Calculated properties

C at the Cu(111)/Ta₂N(0001) coincidence interface (trigonal Ta₂N, Ta-terminated), substituting for Cu 0.2 Å from the interface plane, one solute atom per 0.72 nm², matched at 13:9 surface cells, rotated by 13.9°, Ta2N strained by -1.2% and -1.2% / r²SCAN (remark: not checked against measurements; an idealized interface, with no sites tried inside the Ta2N; the solute relaxes over 1 Å off that site) / segregation energy from interstitial solution in bulk copper (negative when the solute is bound) -1.41 eV
α-cristobalite SiO2(101) with 4.9 single silanols per nm², Mo atom (in C10H24MoN3; bonded to 3 N, and to O of the surface) of the adsorbed product of the step O-H* + Mo(NtBu)2(NMe2)2 → O-Mo(NtBu)2(NMe2)* + HNMe2, coverage 0.61 per nm² / PBEsol ΔSCF on r2SCAN+rVV10 geometries (remark: not checked against measurements; the product may have lower forms; less sure for a transition metal in a compound) / core-level Mo 3d5/2 binding-energy shift (relative to Mo bonded to 4 N in gaseous Mo(NtBu)2(NMe2)2) 0.92 eV
wurtzite GaN co-doped with Zn on 8.33% of cation sites and O on 8.33% of anion sites, stress-free, one quasi-random Ga44Zn4N44O4 cell, single domain / r2SCAN+rVV10 (remark: not checked against measurements) / elastic stiffness constant C11 345 GPa / elastic stiffness constant C12 135 GPa / elastic stiffness constant C13 100 GPa / elastic stiffness constant C33 383 GPa / elastic stiffness constant C44 90 GPa
an interstitial N2 molecule in amorphous In-Ga oxide (In:Ga = 3:1), at a site beside a void where it rests at charge 0 as an N2 molecule, with N bonded to In at 2.41 Å, and N bonded to no metal, Fermi level at the conduction band minimum, against N2 gas / HISS (remark: a learned potential made the glass; not checked against measurements; without dispersion; one site in one model) / E_f (q = 0) 1.66 eV
the gas-phase reaction SnMe3Ph → SnMe3 + Ph / a collision-limit estimate on PBE0-D3(BJ) (remark: not checked against measurements) / common logarithm of an upper bound on the high-pressure-limit rate constant in s⁻¹ at 200 °C -16.6 / common logarithm of an upper bound on the high-pressure-limit rate constant in s⁻¹ at 300 °C -10.4 / common logarithm of an upper bound on the high-pressure-limit rate constant in s⁻¹ at 400 °C -6.1
beta-Si₃N₄, Pd substitutional on Si, net spin 3 μB at charge -1 and 2 μB at charge -2 / HSE06 + one-dimensional multiphonon theory (remark: the spin is unsure; from an extrapolated curve; other routes probably dominate; such values missed their lab check badly, and real capture can be far faster) / hole capture cross-section σp at 300 K via direct multiphonon emission, defect charge q = -2 before capture 7e-23 cm² / hole capture cross-section σp at 150 K via direct multiphonon emission, defect charge q = -2 before capture 3e-23 cm² / hole capture cross-section σp at 450 K via direct multiphonon emission, defect charge q = -2 before capture 2.6e-22 cm² / hole capture coefficient Cp at 300 K by direct multiphonon capture, initial charge state -2 8.1e-16 cm³/s / Ea of the hole-capture cross-section σp(T) around 300 K (initial charge state q = -2) 0.06 eV
SiH₃SiH₂* → SiH₃* + SiH₂* on Ni-terminated δ-Ni₂Si(100) (lattice parameters b < a < c) / RPBE//rev-vdW-DF2 (remark: not checked against measurements; a bond is so stretched that an adsorbate may be little more than its pieces) / ΔE of reaction with adsorbates at infinite separation -0.21 eV
Sn-doped Pbcn HfO₂ (18.8 cat.% Sn), stress-free, one quasi-random Hf26Sn6O64 cell / r²SCAN (remark: not checked against measurements) / computed bandgap energy (counting any defect levels) 4.58 eV
bare TiN(100), bis(ethylcyclopentadienyl)ruthenium adsorbed on a full inhibitor layer of pyridine (bound by pyridine → C5H4N* + ½ H2; 4.5 per nm²), less one molecule per cell,, 1.78 nm² cell / optB88-vdW//r2SCAN+rVV10 (remark: not checked against measurements; its electronic state is in doubt) / molecular E_ads, negative for exothermic adsorption -0.82 eV
gaseous Ga2(C10H22N2O2)(iPr)4 (C10H22N2O2 has SMILES CC(C)(C)N([O-])CCN([O-])C(C)(C)C), from the crystal with space group P21/c, 4 formula units per primitive cell / rev-vdW-DF2 / dipole moment 4.43 D / average Ga-O bond distance 1.937 angstrom / average Ga-C bond distance 2.015 angstrom / average Ga-N bond distance 2.145 angstrom
third transition state in the aqueous cleavage of the Si-O bond of Si(OH)3-OCH3 (a cluster model of deposited SiO2) by HF, 3 further explicit waters, etchant at 1 mol/L, associative path; at this point: Si-O breaks / B3LYP-D4/C-PCM / silicon–oxygen separation along the bond to the leaving group 2.198 angstrom / imaginary frequency magnitude 120 cm⁻¹
InGaZnO₄ with an amorphous structure, In atom (bonded to 6 O; 2.59 Å from the defect) at interstitial H (charge +1; as a hydroxyl; nearest metals Zn at 2.2 Å, In at 2.5 Å, In at 2.6 Å, Ga at 2.6 Å and In at 2.7 Å) / r²SCAN (remark: such values missed their lab check, which had only other elements; a learned potential made the glass) / ¹¹⁵In quadrupolar coupling constant C_Q -151 MHz / EFG asymmetry parameter η 0.73